First-principles data

Crystal	Symmetry	Case	Theory	Remark	Result	expt.
Al3P2As	No. 25	+1.2% shear, axes [001] and [100]	DFT-r2SCAN	-	directionally averaged hole effective mass (harmonic mean) 0.345 mₑ	-
GaAlN2	P3m1	+1% uniaxial strain along [0001]	DFT (LDA)	-	directionally averaged hole effective mass (harmonic mean) 0.610 mₑ; energy difference ΔE with respect to the unstrained lattice 1.231 meV/atom; σ_uniaxial (tensile > 0) 3.681 GPa	-
PbSiCl6	No. 149	+1.5% shear, axes [11-20] and [0001]	PBE+D3(BJ)	doubtful	directionally averaged hole effective mass (harmonic mean) 2.730 mₑ	-
Cd2Be2S3Se	Pmm2	-	DFT (LDA)	doubtful	directionally averaged hole effective mass (harmonic mean) 0.423 mₑ	-
InYS2Cl2	-	2D sheet	DFT-PBEsol	doubtful	directionally averaged hole effective mass (harmonic mean) 3.098 mₑ	-
ZrHfO4	No. 59	biaxial ε∥ = -1.5%, (001) plane	DFT-PBEsol	doubtful	directionally averaged hole effective mass (harmonic mean) 1.162 mₑ	-
GeBi3SbTe7	No. 156	biaxial ε∥ = -1.5%, (0001) plane	rev-vdW-DF2	-	directionally averaged hole effective mass (harmonic mean) 0.082 mₑ; energy difference ΔE with respect to the unstrained lattice 3.164 meV/atom; half-trace of the in-plane stress tensor (compression negative) -1.020 GPa	-
ZrSi3O8	Cmmm	-	DFT-PBEsol	-	directionally averaged hole effective mass (harmonic mean) 1.660 mₑ	-
YBi2O4Cl	P4/mmm	+2.25% uniaxial strain along [001], other dimensions held	revTPSS	-	directionally averaged hole effective mass (harmonic mean) 0.963 mₑ; energy difference ΔE with respect to the unstrained lattice 1.909 meV/atom; σ_uniaxial (tensile > 0) 1.840 GPa	-
Zr3SrBa2O9	No. 25	-	DFT-r2SCAN	doubtful	directionally averaged hole effective mass (harmonic mean) 1.378 mₑ	-
PbBaCl6	No. 166	-	SCAN	-	directionally averaged hole effective mass (harmonic mean) 1.587 mₑ	-
La2ZnZr3O10	I-4m2	-	DFT-PBE	doubtful	directionally averaged hole effective mass (harmonic mean) 1.899 mₑ	-
HgPbSe2	No. 156	-	DFT-PBEsol	-	directionally averaged hole effective mass (harmonic mean) 0.534 mₑ	-
15R-SiC	No. 160	(0001) biaxial strain, ε∥ = +2.4%, ε⊥ = 0	revTPSS	-	directionally averaged hole effective mass (harmonic mean) 0.511 mₑ; energy difference ΔE with respect to the unstrained lattice 21.07 meV/atom; half-trace of the in-plane stress tensor (compression negative) 13.19 GPa	unstrained SiC (6H, P63mc): hole mass = 1 m_e (single overall value)
PdCs2F6	No. 225	-	DFT-PBEsol	doubtful	directionally averaged hole effective mass (harmonic mean) 5.578 mₑ	-
LiNaC2	No. 44	-	PW91	-	directionally averaged hole effective mass (harmonic mean) 2.101 mₑ	-
Mg2GeSiN4	No. 7	+0.8% axial strain in the [100] direction	DFT-PBEsol	-	directionally averaged hole effective mass (harmonic mean) 1.570 mₑ; energy difference ΔE with respect to the unstrained lattice 0.572 meV/atom; σ_uniaxial (tensile > 0) 2.076 GPa	-
AlGaMgSe4	No. 82	at 2 GPa	DFT-r2SCAN	-	directionally averaged hole effective mass (harmonic mean) 0.747 mₑ	-
Sn2ZrHfSe8	-	2D sheet	DFT-PBEsol	-	directionally averaged hole effective mass (harmonic mean) 0.253 mₑ	-
SnCsF3	No. 221	-	DFT-PBEsol	-	directionally averaged hole effective mass (harmonic mean) 0.205 mₑ	-
Ge4SSe3	No. 6	-	DFT-PBE	doubtful	directionally averaged hole effective mass (harmonic mean) 0.596 mₑ	-
cubic SrTiO3	Pm-3m	+2% uniaxial strain along [110]	PW91	-	directionally averaged hole effective mass (harmonic mean) 1.211 mₑ; energy difference ΔE with respect to the unstrained lattice 3.831 meV/atom; σ_uniaxial (tensile > 0) 5.209 GPa	-
Mo4SSe7	Cm	-1.6% uniaxial strain along [010]	GFN1-xTB (tight binding)	doubtful: it relaxed to a cell whose proportions differ from the given one's by over 8%	directionally averaged hole effective mass (harmonic mean) 1.272 mₑ; energy difference ΔE with respect to the unstrained lattice 1.990 meV/atom; σ_uniaxial (tensile > 0) -2.028 GPa	-
Ag3AuI4	P3m1	-	PBE+D3	-	directionally averaged hole effective mass (harmonic mean) 0.691 mₑ	-
Al2BiScO6	No. 146	+1.6% axial strain in the [0001] direction	DFT (LDA)	-	directionally averaged hole effective mass (harmonic mean) 1.774 mₑ	-
Sn3SSe5	No. 146	biaxial ε∥ = -1.5%, (0001) plane	LAK	-	directionally averaged hole effective mass (harmonic mean) 0.495 mₑ	-
Sn2ZrCa3O9	No. 65	-	DFT-PBEsol	doubtful	directionally averaged hole effective mass (harmonic mean) 1.171 mₑ	-
NbTaLi2O6	No. 146	biaxial ε∥ = +1.6%, (0001) plane	DFT-r2SCAN	-	directionally averaged hole effective mass (harmonic mean) 2.008 mₑ	-
MoWCa2O8	No. 5	-1.2% axial strain in the [010] direction	DFT-PBE	-	directionally averaged hole effective mass (harmonic mean) 3.617 mₑ; energy difference ΔE with respect to the unstrained lattice 0.321 meV/atom; σ_uniaxial (tensile > 0) -0.412 GPa	-
SrCaO2	P-6m2	+2% uniaxial strain along [1-100], other dimensions held	DFT-PBEsol	-	directionally averaged hole effective mass (harmonic mean) 0.783 mₑ; energy difference ΔE with respect to the unstrained lattice 2.854 meV/atom; σ_uniaxial (tensile > 0) 3.280 GPa	-
HfZr3O8	P-42m	-3% biaxial strain in the (110) plane, other dimensions held	DFT-PBE	doubtful	directionally averaged hole effective mass (harmonic mean) 1.084 mₑ	-
KNaAgI3	Pmm2	-	DFT-PBEsol	doubtful	directionally averaged hole effective mass (harmonic mean) 1.173 mₑ	-